| Crystal | Space group | Method | Result |
|---|---|---|---|
| SnRhAuS3 | Cmcm, No. 63 | DFT-r2SCAN | shortest Rh–S distance 2.37 Å; shortest Au–S distance 2.44 Å; shortest Sn–S distance 2.59 Å |
| KRb5H6 | C2/m, No. 12 | r2SCAN+rVV10 | shortest K–H distance 2.87 Å; shortest Rb–H distance 2.94 Å |
| RuXeF7 | P2_1/c, No. 14 | r2SCAN+rVV10 | shortest Ru–F distance 1.83 Å; shortest Xe–F distance 1.92 Å |
| PtRhFe6 | P4/mmm, No. 123 | DFT-r2SCAN | dNN(Fe–Fe) 2.54 Å; shortest Fe–Rh distance 2.54 Å; shortest Fe–Pt distance 2.57 Å |
| InPd2La2 | P4/mbm, No. 127 | DFT-r2SCAN | dNN(Pd–Pd) 2.86 Å; shortest La–Pd distance 2.95 Å; shortest Pd–In distance 3.13 Å |
| Y3Ca5Se8 | R-3m, No. 166 | r2SCAN+rVV10 | shortest Y–Se distance 2.89 Å; shortest Ca–Se distance 2.91 Å |
| copper(II) chloroaluminate | P2_1/c, No. 14 | r2SCAN+rVV10 | shortest Al–Cl distance 2.09 Å; shortest Cu–Cl distance 2.31 Å |
| BiSr2O4 | Pbam, No. 55 | DFT-r2SCAN | shortest Bi–O distance 2.21 Å; shortest Sr–O distance 2.53 Å |
| Al3AuZr2 | R-3m, No. 166 | DFT-r2SCAN | shortest Au–Al distance 2.64 Å; shortest Zr–Al distance 3.11 Å |
| Li2ReO3 | R-3c | DFT-r2SCAN | shortest Re–O distance 2.03 Å; shortest Li–O distance 2.06 Å |
| AsP3O9 | Cc, No. 9 | DFT-r2SCAN | shortest P–O distance 1.47 Å; shortest As–O distance 1.89 Å |
| Ba5Ga2Al3Sn | P-6m2 | DFT-r2SCAN | shortest Ga–Al distance 2.68 Å; shortest Ba–Ga distance 3.46 Å; shortest Ba–Sn distance 3.46 Å |
| Hf2Ti4Al3C3 | C2/c | DFT-r2SCAN | shortest Ti–C distance 2.10 Å; shortest Hf–C distance 2.26 Å; dNN(Al–Al) 2.73 Å |
| RbAc2CuS4 | Cmcm | r2SCAN+rVV10 | shortest Cu–S distance 2.34 Å; shortest Ac–S distance 2.87 Å; shortest Rb–S distance 3.41 Å |
| Ga5Ir2Sr5 | C2/m, No. 12 | DFT-r2SCAN | shortest Ir–Ga distance 2.44 Å; dNN(Ga–Ga) 2.99 Å; shortest Sr–Ir distance 3.17 Å; shortest Sr–Ga distance 3.25 Å |
| NbFeGe | Amm2 | DFT-r2SCAN | shortest Fe–Ge distance 2.43 Å; shortest Nb–Ge distance 2.64 Å |
| AuPdLaSi2 | I-4m2, No. 119 | DFT-r2SCAN | dNN(Si–Si) 2.38 Å; shortest Au–Si distance 2.54 Å; shortest Pd–Si distance 2.54 Å; shortest La–Si distance 3.28 Å |
| PdCo2Ta2 | P4/mbm, No. 127 | DFT-r2SCAN | shortest Ta–Co distance 2.46 Å; shortest Co–Pd distance 2.70 Å |
| CoSn2V3P6O24 | P1, No. 1 | r2SCAN+U | shortest P–O distance 1.50 Å; shortest V–O distance 1.78 Å; shortest Co–O distance 2.00 Å; shortest Sn–O distance 2.18 Å |
| Zn2Pd3Ti4 | P-3m1, No. 164 | DFT-r2SCAN | shortest Ti–Pd distance 2.57 Å; shortest Pd–Zn distance 2.65 Å |
| C10H9N3OS | P-1, No. 2 | r2SCAN+rVV10 | shortest H–N distance 1.02 Å; shortest C–H distance 1.07 Å; shortest C–O distance 1.25 Å; shortest C–N distance 1.33 Å; dNN(C–C) 1.37 Å; dNN(N–N) 1.38 Å |
| MgAlO5As | C2/c, No. 15 | DFT-r2SCAN | shortest As–O distance 1.69 Å; shortest Al–O distance 1.78 Å; shortest Mg–O distance 1.92 Å |
| Sr3Al3TaSi2O14 | P321 | DFT-r2SCAN | shortest Si–O distance 1.60 Å; shortest Al–O distance 1.76 Å; shortest Ta–O distance 1.98 Å; shortest Sr–O distance 2.52 Å |
| Ag5CuSc6 | Immm, No. 71 | DFT-r2SCAN | shortest Sc–Cu distance 2.86 Å; shortest Sc–Ag distance 2.90 Å |